Calculated properties

Formula	Symmetry	Case	Theory	Remark	Result
zirconium (Zr)	P6_3/mmc	interstitial Mn diffusion	optB86b-vdW on r²SCAN geometries	not checked against measurements	formation energy of the highest transition state for Mn migration, referenced to bulk Mn 1.48 eV
HfB2	P6/mmm	Cr migration by the interstitial mechanism	PBEsol on r²SCAN geometries	not checked against measurements; may not be converged with the cell's size	formation energy of the highest transition state for Cr migration, referenced to bulk Cr 11.45 eV
titanium (Ti)	P6_3/mmc	interstitial Cr diffusion	PBEsol on r²SCAN geometries	not checked against measurements; a lower path may be missing	formation energy of the highest transition state for Cr migration, referenced to bulk Cr 2.07 eV
Hf	P63/mmc	Cr migration by the interstitial mechanism	optB86b-vdW on r²SCAN geometries	not checked against measurements	formation energy of the highest transition state for Cr migration, referenced to bulk Cr 2.69 eV
tungsten disilicide (WSi2)	I4/mmm	interstitial vanadium diffusion	optB86b-vdW on r²SCAN geometries	not checked against measurements; may not be converged with the cell's size	formation energy of the highest transition state for V migration, referenced to bulk V 7.11 eV
zirconium diboride (ZrB2)	P6/mmm	interstitial Nb diffusion	r2SCAN	not checked against measurements; may not be converged with the cell's size	formation energy of the highest transition state for Nb migration, referenced to bulk Nb 14.67 eV
Ta	Im-3m	Li migration by the interstitial mechanism	RPBE on r²SCAN geometries	not checked against measurements	formation energy of the highest transition state for Li migration, referenced to bulk Li 3.97 eV